formula; symmetry; case; theory; remark; result
SrFeRhAs2; I-4m2; neutral Sr vacancy, 25-atom cell, from the pure elements; LDA; doubtful: it includes the strain energy of another functional's geometry; energy of formation 2.84 eV
Sc2BiSbTe6; P1; substitutional titanium on the scandium site (site 2 of 2), 1 out of 6; HSE06+D3(BJ); doubtful: it includes the strain energy of another functional's geometry; substitution energy E_sub 1.66 eV
bismuth orthoniobate; C2/c; -; MS1; doubtful: it includes the strain energy of another functional's geometry; ΔHf -2.17 eV atom⁻¹
BeAg2GeO4; I-4; substitutional lead on the silver site (site 2 of 2), 1 out of 8; HSE06; -; "calculated largest spacing between adjacent energy levels near the Fermi level 2.534 eV; calculated occupied-unoccupied gap 0.000 eV"
Ti4Co5Ag; P4/mmm; -; SevenNet-l3i5 (machine-learned potential); -; atomic volume 13.3 Å³/atom
Y5Ir2In4; Pbam; neutral vacancy on the indium sublattice (13-fold site), pure-element reservoirs, 44-atom supercell; HSE06; doubtful: it includes the strain energy of another functional's geometry; energy of formation 2.38 eV
Lu3AlO6; R-3; neutral vacancy on the aluminum sublattice (site 2 of 2), 40 atoms per supercell; PBEsol; -; "total spin magnetic moment of the cell 2.991 Bohr magnetons; highest spin moment of any atom 0.200 Bohr magnetons"
HfNbSn; I4/mmm; (100) surface plane, 4.0 Å slab; r²SCAN+SOC; -; WF 4.12 eV
Hf2MoN3; P-6m2; O substituting for N (site 3 of 3), 1 in 24; PBEsol; -; near-Fermi-level density of states (DOS, window half-width ≈ 0.4 eV) 0.512 states/eV per atom
Pt8Ni; I4/mmm; -; GAM; -; magnetization M 0.38 μ_B/atom
V3PdCu; I4mm; (110) surface plane, 4.2 Å slab; r²SCAN+SOC; -; near-Fermi-level density of states (DOS, window half-width ≈ 0.2 eV) 1.000 states/eV per atom
Fe4PtNi; Pmmm; (110) surface, 4.2 Å film; LDA; doubtful; spin polarisation of the electronic states near the Fermi level -75.00 %
KCd2F5; Immm; (100) surface plane, 7.0 Å slab; r²SCAN; -; γ_surf 0.51 J/m^2
ordered Hf0.5Zr0.5SnS4; I-4m2; (100) surface plane, 12.5 Å slab; r²SCAN; -; calculated E_gap 0.83 eV
ordered ZrW0.5Mo0.5C2; P2/m; neutral zirconium-on-tungsten antisite defect, pure-element reservoirs, 32-atom supercell; r²SCAN; -; energy of formation -1.77 eV
AlGeTe3; -; neutral vacancy on the aluminum sublattice in a sheet, 40 atoms per supercell; HSE06; -; conduction band minimum below the vacuum level 5.44 eV
Ca2MgIn6; -; (10-10) film, about 11 Å thick (on the ordered crystal's own axes), with Al for the outermost In; HSE06; -; WF 3.49 eV
LiCaAs; P4/nmm; -; HISS; -; calculated smallest direct gap 2.138 eV
SrNiAl2; Cmcm; (001) surface plane, 10.7 Å slab; r²SCAN+rVV10; -; WF 3.86 eV
Co2NiAl; P4/mmm; neutral Ni vacancy, 32-atom cell; PBEsol+DMFT; -; "max. long-lived d moment (PM state) 0.742 Bohr magnetons; instantaneous d-shell moment (maximum over sites) 1.547 Bohr magnetons"
VNi5; -; (110)-oriented slab, slab thickness ca. 9 Å, Miller indices {311} in the underlying cubic lattice, Cu substitution at the outermost Ni positions; HSE06; -; calculated E_gap 0.00 eV
SrNiGe3; I4mm; (100) surface plane, 8.7 Å slab; r²SCAN; -; γ_surf 0.82 J/m^2
delafossite PdCoO2; R-3m; Hf substituting for Pd, 1 in 7; r²SCAN; -; "unit-cell edge length a 2.832 Å; c lattice constant 18.00 Å; average nearest-neighbor distance at the 2-coordinate dopant site 2.037 Å; relative change in mean atomic volume 1.862 %"
Y5ScAl4; P4/mmm; -; PBEsol; -; near-Fermi-level density of states (DOS, window half-width ≈ 0.4 eV) 0.731 states/eV per atom